system GeH3(CN) by our DFT code (PBE-D3) => Vm 49.2 cm³/mol, mass density (ρ) 2.07 g/cm3
GeH3Cl by VASP (PBE-TS) => Vm 48.0 cm³/mol, mass density (ρ) 2.32 g/cm3
system GeF3(CN) by VASP (PBE-MBD) => Vm 55.0 cm³/mol, mass density (ρ) 2.83 g/cm3